DFT results

Formula; Symmetry; System; Functional; Remark; Result; experiment
monoclinic NiNbN2; C2/m; -; r²SCAN+rVV10; the magnetic order is undecided; "largest atomic moment 0.90 μB; magnetisation 0.24 T; size of the spin polarisation at Fermi level 98 %; lead of parallel spins over the best other order 2.7 meV per magnetic atom"; -
Rh8IrAg3Zn12; I4/mmm; -; DFT-PBEsol; -; formation energy -0.34 eV/atom; -
rhombohedral ScMnCo3Ni; R3m; -; DFT (r2SCAN); -; magnetic moment 1.45 μB/atom; -
tetragonal sodium orthophosphate; I-42m; -; DFT (r2SCAN); -; formation energy -2.33 eV/atom; Na3PO4 (P-421c): formation enthalpy = -460 kcal/mol (298 K)
MgSnF6; R-3; -; r²SCAN+rVV10; -; volume 12.7 Å³/atom; -
Ni3IrH; Pm-3m; -; DFT (r2SCAN); -; computed band gap 0.00 eV; -
tetragonal Li2CuGaAs2; I-42d; -; hybrid DFT (HSE06); -; computed band gap 1.01 eV; -
monoclinic RbNaFe2O4; P21; -; r²SCAN, at 0 K, by one route; -; spontaneous polarisation 1.0 μC/cm²; -
triclinic NaFe2O3; P-1; -; DFT (r2SCAN); -; formation energy -1.61 eV/atom; -
rhombohedral HfBe6B6; R-3m; -; DFT (r2SCAN); -; formation energy 0.26 eV/atom; -
monoclinic Ca3Mn2B10; P2/m; -; DFT (r2SCAN); -; "largest atomic moment 2.45 μB; magnetisation 0.00 T; size of the spin polarisation at Fermi level 0.0 %; lead of parallel spins over the best other order -52 meV per magnetic atom"; -
tetragonal SrLaFeO4; I4mm; -; DFT (r2SCAN); -; "density 6.08 g/cm³; cohesive energy 5.97 eV/atom"; -
monoclinic strontium metatantalate; C2/m; -; DFT-PBE; -; "density 6.66 g/cm³; energy above competing phases 30 meV/atom; cohesive energy 7.06 eV/atom"; -
WC-type molybdenum monocarbide; -; -; DFT (r2SCAN); -; "density 8.67 g/cm³; energy above competing phases -60 meV/atom; cohesive energy 6.78 eV/atom; states at Fermi level 0.19 per eV per atom"; density = 8.774 g/cm³ (WC type, 298 K, theoretical, from lattice constants)
rhombohedral NaY2CuSe4; R3m; -; DFT (r2SCAN); -; "density 4.96 g/cm³; energy above competing phases 15 meV/atom; cohesive energy 4.62 eV/atom"; -
tetragonal EuMg2Ge2; P4/mmm; -; DFT (r2SCAN); -; formation energy -0.52 eV/atom; -
cubic Cs2KSbBr6; Fm-3m; -; HSEsol; -; "computed least direct gap 3.54 eV; computed band gap with spin-orbit coupling 3.42 eV; density 3.77 g/cm³; energy above competing phases 38 meV/atom"; -
triclinic Co2F7; P-1; -; r²SCAN+U; -; volume 11.8 Å³/atom; -
tetragonal Rb3Zn2Ga2F13; I4/mmm; no spin; DFT (r2SCAN); -; "density 4.99 g/cm³; cohesive energy 3.91 eV/atom"; -
RaFeO3; R-3m; -; r²SCAN+U; -; "density 7.78 g/cm³; energy above competing phases -21 meV/atom; states at Fermi level 0.16 per eV per atom"; -
trigonal Ti2Cl; P-3m1; -; rev-vdW-DF2; -; volume 18.1 Å³/atom; -
orthorhombic CaTi2O4; Cmcm; -; a test of r²SCAN+U's magnetic order (no splitting calculated); -; mean altermagnetic splitting in HSE06 0.000 eV; -
Ar2AgBiF6; Fm-3m; -; DFT (r2SCAN); -; bulk modulus 34 GPa; -
tetragonal TlCaF5; P4/mmm; -; optB86b-vdW; -; magnetic moment 0.00 μB/atom; -